Calculations on intact adsorbed 2,2,6,6-tetramethyl-3,5-heptanedione (enol) on Ru(0001), with a quarter layer of O in hcp hollows (2×2) (coverage 0.57 per nm²) with r2SCAN on r2SCAN+rVV10 geometries yield a work function with the adsorbate of 4.11 eV.
Calculations on the reaction NiCp(NO)* → Ni(Cp)* + NO* on Ni-terminated δ-Ni2Si(100) (axes b < a < c) precovered with 4.8 I per nm² (1.05 nm² cell) with rev-vdW-DF2 (remark: this method missed its lab check on clean surfaces' barriers; no saddle was found on the path) yield an energy of the proposed path's top above the adsorbed reactant of 0.28 eV and an energy of the proposed path's top relative to the gas-phase reactant of -1.15 eV.